Computed values

Task: estimate the EAM (force field) result for L10 FeNi in P4/mmm (remark: doubtful: the cell and its end members may not have kept one structure).
Answer: energy of mixing from Ni and Fe in the Fm-3m structure -5.284 meV/atom